At the one-shot HSE06 on r2SCAN+rVV10 orbitals and geometries level, a free-standing (100) film of 8 cation layers cut from tetragonal (P42/nmc) ZrO2 (indexed on a 3.6 × 3.6 × 5.2 Å cell, with 3 HF taken up on each face per 37 Å² cell) (remark: not checked against measurements; it may have no barrier to the lower form; only metastable) shows a surface energy (mean of both faces, relative to the crystal and free HF at 0 K) of -0.8 J/m² and an energy relative to the bulk monoclinic (P21/c) phase and free HF at 0 K of -136.9 meV per cation.

At the r2SCAN+rVV10//rev-vdW-DF2 level, a (001) slab of orthorhombic NiSi (Pnma) (outer planes as cut: Si/Ni/Ni/Si at depths of 0.0/0.6/1.3/1.9 Å, axes: 5.2 × 3.4 × 5.6 Å) (remark: not checked against measurements) shows a surface energy of 2.3 J/m².

At the r2SCAN+rVV10 level, a free-standing (001) film of 3 cation layers cut from polar orthorhombic (Pca21) Hf0.5Zr0.5O2 (polar axis c, Hf and Zr in alternate planes, with 1 × (OH⁻ added on the positive face and H⁺ added on the negative face) per 26 Å² cell) (remark: not checked against measurements) shows a surface energy (mean of both faces, relative to the crystal and free H2O at 0 K) of 1.5 J/m², an energy relative to the bulk monoclinic (P21/c) phase and free H2O at 0 K of 846.2 meV per cation, an energy of the crystal that it was cut from relative to the bulk monoclinic (P21/c) phase of 39.3 meV per cation and an energy change from the bare film (per pair of charges put on the faces, taking up H2O, negative if favorable) of -3.560 eV.

At the r2SCAN+rVV10 on rescaled PBEsol geometries level, a (301) slab of cubic Rh (Fm-3m) (unreconstructed, vicinal to (100)) (remark: not checked against measurements) shows a surface energy of 3.2 J/m².

According to PBEsol on r2SCAN+rVV10 geometries, a freestanding (001)-oriented antipolar Pbca HfO2 thin film with a thickness of 6 cation layers (indexed on a 10.0 × 5.2 × 5.0 Å cell, with 2 × (O replaced by 2 F) on each face per 52 Å² cell) (remark: not checked against measurements) has a surface energy (mean of both faces, relative to the crystal and free HF and H2O at 0 K) of 0.3 J/m², an energy relative to the bulk monoclinic (P21/c) phase and free HF and H2O at 0 K of 118.7 meV per cation, an energy of the crystal that it was cut from relative to the bulk monoclinic (P21/c) phase of 42.3 meV per cation, an energy change from the bare film (per O replaced by 2 F, taking up HF and giving off H2O, negative if favorable) of -2.415 eV and a magnitude of the difference between its faces' vacuum levels of 0.00 eV.

At the r2SCAN+rVV10//rev-vdW-DF2 level, the (11-21) surface of TaSi2 (P6422) (outer planes as cut: TaSi2/Si/TaSi/Si at depths of 0.0/0.3/0.4/1.8 Å) (remark: not checked against measurements) shows a surface energy of 3.0 J/m².

According to r2SCAN+rVV10, a freestanding (11-20)-oriented film of wurtzite AlN (P63mc, 10 cation layers thick) (with 1 NH3 taken up on each face per 27 Å² cell) (remark: not checked against measurements) has a surface energy (mean of both faces, relative to the crystal and free NH3 at 0 K) of 1.5 J/m², an energy relative to the bulk wurtzite (P63mc) phase and free NH3 at 0 K of 245.7 meV per cation and an energy change from the bare film (per NH3 taken up, negative if favorable) of -2.113 eV.

At the RPBE on rescaled PBEsol geometries level, the (4 3 -1) free surface of MoSi2 (C11b structure, unreconstructed, vicinal to (110), third lowest-energy edge termination in PBEsol at midway chemical potentials, whose least coordinated atom is Mo with 5 neighbours, with 1 fewer Si atom per period than the crystal and its terraces would have) (remark: not checked against measurements) shows a surface energy (chemical potentials midway between the pure elements' limits) of 2.3 J/m².

According to RPBE//rev-vdW-DF2, the (011) surface of PtSi (Pnma) (outer planes as cut: Si2/Si2/Pt2/Pt2 at depths of 0.0/1.0/1.9/2.2 Å, axes: 5.7 × 3.6 × 6.0 Å) (remark: not checked against measurements; the surface reconstructs far from this termination) has a surface energy (at mid-range chemical potentials) of 1.4 J/m².

At the LDA on rescaled PBEsol geometries level, the (113) surface of TiN (Fm-3m) (unreconstructed, vicinal to N-ended (111), lowest-energy edge termination in PBEsol at midway chemical potentials, whose least coordinated atom is N with 3 neighbours, with 0.33 fewer N atoms per period than the crystal and its terraces would have) (remark: not checked against measurements) shows a surface energy (chemical potentials midway between the pure elements' limits) of 2.9 J/m².

According to rev-vdW-DF2, a (10-11) slab of hexagonal Pd2Si (P-62m) (outer planes as cut: Si/PdSi/Si/Pd at depths of 0.0/0.5/1.0/1.2 Å) (remark: not checked against measurements) has a surface energy (at mid-range chemical potentials) of 1.7 J/m², a surface energy (Si-poor limit) of 1.9 J/m² and a surface energy (Si-rich limit) of 1.4 J/m².

At the one-shot HSE06 on r2SCAN+rVV10 orbitals and geometries level, a free-standing brookite TiO2(001) slab with 6 cation layers (indexed on a 9.2 × 5.4 × 5.1 Å cell, with 3 H2O taken up on each face per 50 Å² cell) (remark: the same calculation in r2SCAN+rVV10 missed its lab check) shows a surface energy (mean of both faces, relative to the crystal and free H2O at 0 K) of 0.1 J/m² and an energy change from the bare film (per H2O taken up, negative if favorable) of -0.891 eV.

According to r2SCAN on r2SCAN+rVV10 geometries, a free-standing (010) film of 5 cation layers cut from θ (C2/m) Al2O3 (indexed on a 11.8 × 2.9 × 5.6 Å cell, bare) (remark: not checked against measurements; it may have no barrier to the lower form; only metastable) has a surface energy (mean of both faces) of 2.3 J/m², an energy relative to the bulk α (corundum, R-3c) phase of 961.4 meV per cation and a magnitude of the difference between its faces' vacuum levels of 0.94 eV.

According to PBEsol on r2SCAN+rVV10 geometries, a substrate-free (100) film of beta-Ga2O3 (C2/m) made up of 6 cationic layers (indexed on a 12.2 × 3.0 × 5.8 Å cell, 2×1 cell, with 1 NH3 taken up on each face per 35 Å² cell) (remark: not checked against measurements) has a surface energy (mean of both faces, relative to the crystal and free NH3 at 0 K) of 0.2 J/m², an energy relative to the bulk β (C2/m) phase and free NH3 at 0 K of 41.2 meV per cation and an energy change from the bare film (per NH3 taken up, negative if favorable) of -0.807 eV.

According to r2SCAN+rVV10//rev-vdW-DF2, a (10-13) slab of hexagonal VSi2 (P6_222) (outer planes as cut: Si/Si2/V/Si2 at depths of 0.0/0.3/0.6/0.9 Å) (remark: not checked against measurements) has a surface energy (at mid-range chemical potentials) of 2.5 J/m².

According to LDA on r2SCAN+rVV10 geometries, an unsupported MgO(100) film (NaCl structure, Fm-3m, 8 cation layers) (2×2 cell, with 2 × (O replaced by 2 F) on each face per 35 Å² cell) (remark: not checked against measurements) has a surface energy (mean of both faces, relative to the crystal and free HF and H2O at 0 K) of -0.4 J/m², an energy relative to the bulk rock salt (Fm-3m) phase and free HF and H2O at 0 K of -57.5 meV per cation, an energy change from the bare film (per O replaced by 2 F, taking up HF and giving off H2O, negative if favorable) of -1.766 eV and a magnitude of the difference between its faces' vacuum levels of 0.01 eV.

At the r2SCAN+rVV10 on rescaled PBEsol geometries level, the (221) surface of Al (Fm-3m) (unreconstructed, vicinal to (111)) (remark: not checked against measurements) shows a surface energy of 1.2 J/m². When Al (Fm-3m) is measured, the mean surface energy is 0.98 J/m².